DFT results

When SiMe3(NMe2) adsorbed on fluorinated bixbyite In2O3(111), with 10.1 F per nm² (molecularly adsorbed at 0.56 per nm²) is calculated with r2SCAN+rVV10 (remark: one of several forms of this termination), the shortest N(adsorbate)-In(surface) bond length is 2.36 Å, the largest Si-N bond length change, adsorbed minus free molecule is 0.110 Å, the largest C-N bond length change, adsorbed minus free molecule is 0.044 Å and the largest Si-C bond length change, adsorbed minus free molecule is -0.011 Å.